According to r2SCAN+rVV10, In substituting for Pb in Pb2Bi2Te5 in P-3m1 (1 in 8) has a calculated energy separation between the highest filled and lowest empty states of 0.000 eV.

At the DFT-LDA level, a neutral missing S atom (v<sub>S</sub>) (site 4 of 4) in MoSSe in P3m1 (36-atom cell) shows a calculated energy separation between the highest filled and lowest empty states of 0.040 eV.

At the PBE+D3(BJ) level, BiAsSeTe<sub>2</sub> in R3m shows a calculated energy separation between the highest filled and lowest empty states of 0.175 eV.

At the PBE+D3(BJ) level, Fe incorporated on the Mo sublattice (Fe<sub>Mo</sub>) in ordered W<sub>0.5</sub>Mo<sub>0.5</sub>Se<sub>2</sub> in P-6m2 (under -1.6% of biaxial strain in the (0001) plane, 1 in 4) shows a calculated energy separation between the highest filled and lowest empty states of 0.041 eV.

At the DFT (PBEsol) level, GeSiCSn in P3m1 shows a calculated energy separation between the highest filled and lowest empty states of 0.000 eV.

At the DFT (PBE) level, Fe incorporated on the Mo sublattice (Fe<sub>Mo</sub>) in molybdenite (moly disulfide) in P6<sub>3</sub>/mmc (1 in 8) shows a calculated energy separation between the highest filled and lowest empty states of 0.019 eV.

At the DFT (PBE) level, Zn incorporated on the Cu sublattice (Zn<sub>Cu</sub>) (site 2 of 2) in Cu<sub>2</sub>TlInSe<sub>4</sub> in I-4 (1 in 8) shows a calculated energy separation between the highest filled and lowest empty states of 0.000 eV.

According to DFT (PBEsol), a neutral missing Si atom (v<sub>Si</sub>) (site 3 of 4) in ordered Si<sub>0.5</sub>Ge<sub>0.375</sub>Sn<sub>0.125</sub> in Pm (under +0.75% of biaxial strain in the (100) plane (on the ordered crystal's own axes), 32-atom cell) has a calculated energy separation between the highest filled and lowest empty states of 0.000 eV.

At the r2SCANh level, Au incorporated on the Hg sublattice (Au<sub>Hg</sub>) in ordered Hg<sub>0.5</sub>Zn<sub>0.5</sub>S in P6<sub>3</sub>mc (1 in 8) shows a calculated energy separation between the highest filled and lowest empty states of 0.000 eV.

According to PW91, a neutral N interstitial in ScN in I4/mmm (under -3% of biaxial strain in the (001) plane, 32-atom cell) has a calculated energy separation between the highest filled and lowest empty states of 0.000 eV.

At the HSE06 hybrid DFT level, Si substituting for Al (site 3 of 3) in GaAlN2 in P3m1 (16.7% Si) shows a calculated energy separation between the highest filled and lowest empty states of 0.000 eV.

At the RPBE level, Sn incorporated on the Sb sublattice (Sn<sub>Sb</sub>) (next to 2 Ga and 2 In) in ordered In<sub>0.25</sub>Ga<sub>0.75</sub>Sb in Amm2 (6.25% Sn) shows a calculated energy separation between the highest filled and lowest empty states of 0.000 eV.

At the r2SCAN meta-GGA level, a neutral Mn-on-Ti antisite in MnTiO3 in R3c (40-atom cell) shows a calculated energy separation between the highest filled and lowest empty states of 0.430 eV.

According to DFT (PBEsol), a neutral interstitial O atom (O<sub>i</sub>) in germanium in P-3m1 (36-atom cell) has a calculated energy separation between the highest filled and lowest empty states of 0.000 eV.

At the DFT (PBE) level, Cd<sub>5</sub>SSe<sub>2</sub>Te<sub>2</sub> in R3m shows a calculated energy separation between the highest filled and lowest empty states of 0.065 eV.

According to vdW-DF-C09, FeOCl-type titanium nitride iodide has a calculated energy separation between the highest filled and lowest empty states of 0.000 eV.

At the r2SCAN meta-GGA level, In substituting for Ge (4-fold site) in Ge2Si7C3 in Cm (1 in 6) shows a calculated energy separation between the highest filled and lowest empty states of 0.000 eV.

At the DFT-LDA level, Si incorporated on the Al sublattice (Si<sub>Al</sub>) (next to 1 As and 3 Sb) in In<sub>5</sub>Al<sub>2</sub>As<sub>5</sub>Sb<sub>2</sub> in R3m (25% Si) shows a calculated energy separation between the highest filled and lowest empty states of 0.000 eV.

At the DFT-LDA level, a neutral missing Au atom (v<sub>Au</sub>) in K<sub>3</sub>AuGe<sub>4</sub> in Pmmn (32-atom cell) shows a calculated energy separation between the highest filled and lowest empty states of 0.000 eV.

At the DFT (PBEsol) level, As incorporated on the Ge sublattice (As<sub>Ge</sub>) (next to 1 Ge, 1 Si and 2 Sn) in Si<sub>6</sub>Ge<sub>3</sub>CSn<sub>2</sub> in P1 (1 in 12) shows a calculated energy separation between the highest filled and lowest empty states of 0.000 eV.

According to DFT (PBEsol), a neutral missing O atom (v<sub>O</sub>) (site 1 of 2) in trirutile cobalt(II) tantalate (36-atom cell) has a calculated energy separation between the highest filled and lowest empty states of 0.000 eV.

At the WC level, Te incorporated on the Cl sublattice (Te<sub>Cl</sub>) in H<sub>4</sub>CoO<sub>2</sub>Cl<sub>2</sub> in C2/m (12.5% Te) shows a calculated energy separation between the highest filled and lowest empty states of 0.101 eV.

At the DFT (PBEsol) level, vanadium incorporated on the Hf sublattice in ordered Hf<sub>0.5</sub>Ti<sub>0.5</sub>S<sub>2</sub> in Cmmm (1 in 4) (remark: doubtful: the moment doesn't fit the electron count, so bands are partly filled on this k-mesh) shows a calculated energy separation between the highest filled and lowest empty states of 0.000 eV.

According to DFT (PBE), ordered InP<sub>0.5</sub>As<sub>0.5</sub> in P-4m2 has a calculated energy separation between the highest filled and lowest empty states of 0.000 eV.

According to DFT (PBEsol), As incorporated on the C sublattice (As<sub>C</sub>) (site 2 of 3) in 6H-carborundum (16.7% As) has a calculated energy separation between the highest filled and lowest empty states of 0.000 eV.

At the DFT (PBE) level, Ta incorporated on the W sublattice (Ta<sub>W</sub>) (next to 3 S and 3 Se) in WMoSSe<sub>3</sub> in P3m1 (1 in 6) shows a calculated energy separation between the highest filled and lowest empty states of 0.000 eV.

At the r2SCAN+rVV10 level, Sb incorporated on the Sn sublattice (Sb<sub>Sn</sub>) (site 2 of 4) in ordered SnS<sub>1.25</sub>Se<sub>0.75</sub> in P3m1 (1 in 12) shows a calculated energy separation between the highest filled and lowest empty states of 0.000 eV.

According to DFT-LDA, Ga incorporated on the Zn sublattice (Ga<sub>Zn</sub>) in ordered Cd<sub>0.5</sub>Zn<sub>0.5</sub>O in P3m1 (under -0.75% of biaxial strain in the (0001) plane (on the ordered crystal's own axes), 1 in 9) has a calculated energy separation between the highest filled and lowest empty states of 0.000 eV.

At the r2SCAN meta-GGA level, a neutral Ge-on-Si antisite (next to 1 Ge and 3 Si) in Sn3Ge4Si3 in Cm (30-atom cell) shows a calculated energy separation between the highest filled and lowest empty states of 0.000 eV.

According to DFT-LDA, a neutral Sn vacancy in Sn2Si3Ge5 in C2 (30-atom cell) has a calculated energy separation between the highest filled and lowest empty states of 0.000 eV.

According to HSE06 hybrid DFT, Nb incorporated on the Zr sublattice (Nb<sub>Zr</sub>) (site 1 of 3) in ZrSiC<sub>2</sub> in P3m1 (16.7% Nb) has a calculated energy separation between the highest filled and lowest empty states of 0.000 eV and a largest single-site spin moment (m<sub>max</sub>) of 0.462 Bohr magnetons.

At the DFT (PBEsol) level, a neutral F interstitial in SnGe2Si7 in Cm (30-atom cell) shows a calculated energy separation between the highest filled and lowest empty states of 0.000 eV.